{"compound": "Al3AsGaN3", "space_group": "Cm, monoclinic", "method": "r²SCAN+SOC", "DOS within ~0.2 eV of EF [states/eV per atom]": 0.071}
{"compound": "nickel monosilicide", "space_group": "Pmmn, orthorhombic", "system": "+2.25% shear strain between [001] and [010]", "method": "r2SCAN meta-GGA", "DOS within ~0.2 eV of EF [states/eV per atom]": 0.258, "mean Fermi speed [10⁵ m/s]": 5.995, "strain energy Es [meV atom⁻¹]": 2.469, "shear component of the stress tensor [GPa]": 3.106}
{"compound": "MgLaCd2", "space_group": "Fm-3m", "method": "r2SCAN meta-GGA", "DOS within ~0.2 eV of EF [states/eV per atom]": 0.390, "mean Fermi speed [10⁵ m/s]": 7.466, "unscreened plasma energy averaged over polarisation directions [eV]": 4.821, "ρ0λ averaged over transport directions [10⁻¹⁶ Ω m²]": 16.25}
{"compound": "RhW3", "space_group": "Pm-3m, cubic", "system": "on the lattice of W3Ag", "method": "HSE06 hybrid DFT", "DOS within ~0.2 eV of EF [states/eV per atom]": 0.833, "mean Fermi speed [10⁵ m/s]": 6.310}
{"compound": "CoFeInV", "space_group": "F-43m, cubic", "method": "optB88-vdW+SOC", "remark": "not the ground state", "DOS within ~0.2 eV of EF [states/eV per atom]": 0.824, "largest atomic spin magnetic moment [Bohr magnetons]": 0.709, "maximum absolute site-resolved orbital moment m_orb [Bohr magnetons]": 0.009}
{"compound": "Ta4W3", "space_group": "I4/mmm, tetragonal", "method": "HSE06 hybrid DFT", "DOS within ~0.2 eV of EF [states/eV per atom]": 0.739}
{"compound": "Ag5Nb", "space_group": "P4/mmm, tetragonal", "method": "DFT (PBEsol)", "DOS within ~0.2 eV of EF [states/eV per atom]": 0.531, "arithmetic mean of the Voigt and Reuss shear moduli [GPa]": 33.79, "VRH-averaged elastic modulus E [GPa]": 93.53, "elastic constant C11 [GPa]": 234.7, "elastic constant C12 [GPa]": 69.55, "elastic constant C13 [GPa]": 109.1}
{"compound": "Al2Co3V", "space_group": "P4/mmm, tetragonal", "system": "on the lattice of ZrCo3Al2", "method": "DFT (PBEsol)", "DOS within ~0.2 eV of EF [states/eV per atom]": 0.831, "spin polarization near the Fermi level [%]": 43.84, "largest atomic spin magnetic moment [Bohr magnetons]": 0.755}
{"compound": "TaPd", "space_group": "P4/mmm", "method": "r2SCAN meta-GGA", "DOS within ~0.2 eV of EF [states/eV per atom]": 0.733, "mean Fermi speed [10⁵ m/s]": 5.512, "unscreened plasma energy averaged over polarisation directions [eV]": 6.596, "Drude plasma frequency for light polarized in the basal plane [eV]": 6.598, "bare c-axis plasma frequency ωp,c [eV]": 6.592, "ρ0λ averaged over transport directions [10⁻¹⁶ Ω m²]": 7.275}
{"compound": "BaLaSi2", "space_group": "Cmcm, orthorhombic", "method": "r²SCAN+D3(BJ)", "DOS within ~0.2 eV of EF [states/eV per atom]": 0.665}
{"compound": "AgAl4Mg", "space_group": "C2/m, monoclinic", "system": "+2.4% biaxial strain in the (001) plane", "method": "r2SCAN meta-GGA", "DOS within ~0.2 eV of EF [states/eV per atom]": 0.340, "strain energy Es [meV atom⁻¹]": 5.365, "mean in-plane stress σ∥ (positive = tensile) [GPa]": 1.668}
{"compound": "Al3Cu3NbTa", "space_group": "P4mm, tetragonal", "method": "DFT (PBEsol)", "DOS within ~0.2 eV of EF [states/eV per atom]": 0.520, "arithmetic mean of the Voigt and Reuss shear moduli [GPa]": 69.30, "VRH-averaged elastic modulus E [GPa]": 179.7, "elastic constant C11 [GPa]": 214.4, "elastic constant C12 [GPa]": 121.8, "elastic constant C13 [GPa]": 112.0}
{"compound": "Ba2Ag", "space_group": "P-3m1", "method": "r2SCAN meta-GGA", "DOS within ~0.2 eV of EF [states/eV per atom]": 0.999, "mean Fermi speed [10⁵ m/s]": 3.762, "unscreened plasma energy averaged over polarisation directions [eV]": 2.911, "Drude plasma frequency for light polarized in the basal plane [eV]": 2.801, "bare c-axis plasma frequency ωp,c [eV]": 3.119, "ρ0λ averaged over transport directions [10⁻¹⁶ Ω m²]": 24.33}
{"compound": "LaSiGe", "space_group": "P6/mmm", "method": "r2SCAN meta-GGA", "DOS within ~0.2 eV of EF [states/eV per atom]": 0.671, "unscreened plasma energy averaged over polarisation directions [eV]": 5.617, "Drude plasma frequency for light polarized in the basal plane [eV]": 6.295, "bare c-axis plasma frequency ωp,c [eV]": 3.922, "ρ0λ averaged over transport directions [10⁻¹⁶ Ω m²]": 10.59, "ρλ figure of merit for basal-plane transport [10⁻¹⁶ Ω m²]": 8.646}
{"compound": "HfV3Ga2C2", "space_group": "P3m1", "system": "on the lattice of HfV3Al2C2", "method": "HSE06 hybrid DFT", "DOS within ~0.2 eV of EF [states/eV per atom]": 0.338}
{"compound": "SeV2", "space_group": "P4/nmm, tetragonal", "method": "r²SCAN+D3(BJ)", "DOS within ~0.2 eV of EF [states/eV per atom]": 0.736}
{"compound": "AsB3InP3", "space_group": "P3m1, trigonal", "method": "optB88-vdW", "DOS within ~0.2 eV of EF [states/eV per atom]": 0.207}
{"compound": "CrV4W", "space_group": "P4/mmm, tetragonal", "method": "DFT (PBEsol)", "DOS within ~0.2 eV of EF [states/eV per atom]": 1.216}
{"compound": "Ag4Bi2Ca", "space_group": "R-3m, rhombohedral", "method": "TM", "DOS within ~0.2 eV of EF [states/eV per atom]": 0.192}
{"compound": "cadmium monoxide", "space_group": "Fm-3m, cubic", "system": "-2.25% biaxial strain in the (110) plane", "method": "optB88-vdW", "DOS within ~0.2 eV of EF [states/eV per atom]": 0.196, "mean Fermi speed [10⁵ m/s]": 2.165, "strain energy Es [meV atom⁻¹]": 8.794, "mean in-plane stress σ∥ (positive = tensile) [GPa]": -4.493}
{"compound": "Ag3Ca2La", "space_group": "P4/mmm, tetragonal", "system": "on the lattice of Ca2Mg3La", "method": "DFT-LDA", "DOS within ~0.2 eV of EF [states/eV per atom]": 0.804}
{"compound": "ordered In0.5Al0.5Sb", "space_group": "Pmmn, orthorhombic", "method": "DFT (PBEsol)", "DOS within ~0.2 eV of EF [states/eV per atom]": 0.393}
{"compound": "beta-tungsten monoboride", "space_group": "Cmcm, orthorhombic", "system": "+1% uniaxial strain along [001]", "method": "r²SCAN+SOC", "DOS within ~0.2 eV of EF [states/eV per atom]": 0.377, "mean Fermi speed [10⁵ m/s]": 6.690, "strain energy Es [meV atom⁻¹]": 1.265, "σ (uniaxial, tension positive) [GPa]": 4.101}
{"compound": "N2Zr3", "space_group": "R-3m, rhombohedral", "method": "HSEsol", "DOS within ~0.2 eV of EF [states/eV per atom]": 0.310}